Computed values

Compound & Space group & System & Method & Remark & Result \\
\hline
RbLi2YCl6 (rubidium lithium yttrium chloride) & R-3, rhombohedral & (11-20)-oriented surface, 9.7 Å film & DFT (PBEsol) & - & electron affinity 2.69 eV \\
Ti5Ru & P63/mmc & (10-10) surface, 4.7 Å film & r2SCAN meta-GGA & - & density of states within about 0.2 eV of the Fermi level 1.222 states/eV per atom \\
YbAuIn intermetallic & P-62m, hexagonal & (10-10)-oriented surface, 20.2 Å film & EV93 & doubtful & density of states within about 0.2 eV of the Fermi level 0.466 states/eV per atom \\
Pd2AuSn4 intermetallic & R-3m, rhombohedral & (10-11)-oriented surface, 7.5 Å film & r2SCAN+SOC & - & density of states within about 0.2 eV of the Fermi level 0.354 states/eV per atom \\